Q: What does LDA give for VPt3SSe7 (P3m1)?
A: The electronic DOS in a window of about ±0.4 eV centered on the Fermi energy is 0.387 states/eV per atom, the spin polarization around the Fermi energy is 52.83 % and the maximum spin magnetic moment on a single atom is 1.481 μ_B.